Simulation summary

| crystal | case | theory | remark | defect transition level above the valence band of Si₀.₇₅Ge₀.₂₅ for charge +1 → 0, without lattice relaxation after the transition [eV] | ionic relaxation energy in charge state 0 after a vertical transition from charge state +1 [eV] | defect transition level above the valence band of Si₀.₇₅Ge₀.₂₅ for charge 0 → +1, without lattice relaxation after the transition [eV] | ionic relaxation energy in charge state +1 after a vertical transition from charge state 0 [eV] | mass-weighted structural difference between the equilibrium geometries in charge states +1 and 0 [amu^½ Å] |
|---|---|---|---|---|---|---|---|---|
| near-interface V_Si for HfO₂/SiO₂ on Si₀.₇₅Ge₀.₂₅(001) with the in-plane lattice constant of Si | IF 4, lower (001) Si₀.₇₅Ge₀.₂₅ face against SiO₂, depth 7.3 Å in Si₀.₇₅Ge₀.₂₅, NN: 1 Ge, 3 Si | HSE06 | one site in one model; a nearby site is lower; a lower state of another sort isn't counted; includes a wider rearrangement of the stack; the carrier is trapped on other atoms nearby; this method missed its lab check | 0.14 | 0.12 | -0.10 | 0.12 | 2.1 |